First-principles data

Task: estimate the DFT (LDA) result for Mo substituting for Ta in TaIr2Cu in P4/mmm (1 out of 8).
Answer: density of states within about 0.4 eV of the Fermi level 0.436 states/eV per atom

Q: What does OFR2 give for Hf substituting for Zr (14-fold site) in Zr3AlN in Cmcm (doped with 16.7% hafnium)?
A: The density of states within about 0.4 eV of the Fermi level is 0.574 states/eV per atom.

Task: estimate the hybrid DFT (HSE06) result for Zr substituting for Sc in ScFe2CP in Cmcm (1 out of 6).
Answer: density of states within about 0.4 eV of the Fermi level 0.292 states/eV per atom

Q: What does mTASK give for As substituting for Sb in Ga2SbS4 in I4/m (1 out of 4) (remark: doubtful: the average over energy may be far from the value at the Fermi level itself, and can even change the other way)?
A: The density of states within about 0.4 eV of the Fermi level is 0.383 states/eV per atom.

Q: What does DFT-PBEsol give for a neutral B interstitial defect in FeCoPt2 in I4/mmm (32 atoms/cell)?
A: The density of states within about 0.4 eV of the Fermi level is 0.878 states/eV per atom, the spin polarisation near the Fermi level is -43.73 %, the net spin moment of the cell is 42.07 μB and the largest spin moment on one atom is 2.992 μB.

Q: What does DFT (r2SCAN) give for a neutral In vacancy (5-fold site) in BaAuIn3 in I4mm (25-atom cell)?
A: The density of states within about 0.4 eV of the Fermi level is 0.453 states/eV per atom.

Q: What does DFT (r2SCAN) give for P substituting for C (site 1 of 3) in Zr8C5N3 in R-3m (10% P)?
A: The density of states within about 0.4 eV of the Fermi level is 0.238 states/eV per atom.

Q: What does AM05 give for Bi substituting for Sb (5-fold site) in Ba2ScPd4Sb3 in P-4m2 (doped with 16.7% bismuth)?
A: The density of states within about 0.4 eV of the Fermi level is 0.580 states/eV per atom.

Task: estimate the DFT (r2SCAN) result for a neutral O vacancy (site 1 of 2) in SrYO in P-1 (36 atoms/cell).
Answer: density of states within about 0.4 eV of the Fermi level 0.726 states/eV per atom

Task: estimate the DFT (r2SCAN) result for Cr substituting for Mn in Mn2Pd4SnSb in R-3m (1 out of 8).
Answer: density of states within about 0.4 eV of the Fermi level 0.398 states/eV per atom, spin polarisation near the Fermi level -2.52 %, net spin moment of the cell 35.13 μB and largest spin moment on one atom 4.322 μB

Q: What does DFT (r2SCAN) give for Rh4CuZnGa2 in P4/mmm?
A: The density of states within about 0.4 eV of the Fermi level is 0.587 states/eV per atom.

Task: estimate the rev-vdW-DF2 result for a neutral Hf vacancy (site 2 of 2) in Hf4VC5 in I4/mmm (50 atoms/cell).
Answer: density of states within about 0.4 eV of the Fermi level 0.317 states/eV per atom

Task: estimate the BEEF-vdW result for La substituting for Ti (7-fold site) in Ti5Se4 in I4/m (6.67% La).
Answer: density of states within about 0.4 eV of the Fermi level 0.831 states/eV per atom

Q: What does hybrid DFT (HSE06) give for TaMoFe4 in P-3m1?
A: The density of states within about 0.4 eV of the Fermi level is 0.447 states/eV per atom, the spin polarisation near the Fermi level is 26.91 % and the largest spin moment on one atom is 2.979 μB.

Task: estimate the TM result for Ge substituting for Ga in AgZnGa in P3m1 (1 in 9) (remark: doubtful).
Answer: density of states within about 0.4 eV of the Fermi level 0.344 states/eV per atom

Task: estimate the revTPSS result for Hf substituting for W in WGe2 in I4/mmm (1 in 9).
Answer: density of states within about 0.4 eV of the Fermi level 0.289 states/eV per atom

Task: estimate the r²SCAN+SOC result for Ta substituting for Hf in HfNiCuIn in P-3m1 (1 out of 8).
Answer: density of states within about 0.4 eV of the Fermi level 0.473 states/eV per atom

Task: estimate the HSE06+D3(BJ) result for As substituting for Te (site 1 of 2) in titanium ditelluride (TiTe2) in P63mc (1 out of 16).
Answer: density of states within about 0.4 eV of the Fermi level 0.247 states/eV per atom

Task: estimate the BEEF-vdW result for Br substituting for Se in La5GaSe4 in I4/m (1 out of 12).
Answer: density of states within about 0.4 eV of the Fermi level 0.629 states/eV per atom

Task: estimate the hybrid DFT (HSE06) result for P substituting for C (site 3 of 4) in Hf2TiC3 in P-3m1 (1 in 24).
Answer: density of states within about 0.4 eV of the Fermi level 0.109 states/eV per atom

Task: estimate the TM result for HfVZrCrN4 in Pmm2.
Answer: density of states within about 0.4 eV of the Fermi level 0.355 states/eV per atom, spin polarisation near the Fermi level 6.79 % and largest spin moment on one atom 2.492 μB

Q: What does rev-vdW-DF2 give for Sr8Cu7Pd in P-6m2 (long dopant–dopant distance)?
A: The density of states within about 0.4 eV of the Fermi level is 0.595 states/eV per atom.

Q: What does DFT-PBEsol give for a neutral O interstitial in Sc6NbO12 in R-3 (38-atom cell)?
A: The density of states within about 0.4 eV of the Fermi level is 0.445 states/eV per atom.

Q: What does r²SCAN+SOC give for Pt substituting for Cu (site 1 of 3) in Ca4Cu3Al in Pmm2 (1 out of 12)?
A: The density of states within about 0.4 eV of the Fermi level is 0.612 states/eV per atom.

Task: estimate the hybrid DFT (HSE06) result for W substituting for Cu in Cu3AsS4 in P-43m (1 out of 12).
Answer: density of states within about 0.4 eV of the Fermi level 0.206 states/eV per atom

Q: What does DFT (r2SCAN) give for V substituting for Nb in HfNb2Mo in P4/mmm (1 in 16)?
A: The density of states within about 0.4 eV of the Fermi level is 1.122 states/eV per atom.

Q: What does r²SCAN+SOC give for Rh substituting for Co in HfCo2B2 in I4/mmm (10% Rh)?
A: The density of states within about 0.4 eV of the Fermi level is 0.389 states/eV per atom.

Q: What does rVV10 give for Au substituting for Pd in Ti6PdIn in Pm-3 (1 out of 4)?
A: The density of states within about 0.4 eV of the Fermi level is 1.334 states/eV per atom.

Task: estimate the DFT (r2SCAN) result for Cr4Rh4Ni5 in I4/m.
Answer: density of states within about 0.4 eV of the Fermi level 1.196 states/eV per atom

Q: What does SOGGA give for La3Ni4InGa in Cm (remark: doubtful: the average over energy may be far from the value at the Fermi level itself, and can even change the other way)?
A: The density of states within about 0.4 eV of the Fermi level is 0.788 states/eV per atom.

Q: What does DFT-PBEsol give for neutral antisite Ni on the Al sublattice (site 3 of 3) in Y2NiAl8 in P4/mmm (33 atoms/cell)?
A: The density of states within about 0.4 eV of the Fermi level is 0.325 states/eV per atom.

Task: estimate the DFT (LDA) result for ZrRuPdGa in I-4m2.
Answer: density of states within about 0.4 eV of the Fermi level 0.361 states/eV per atom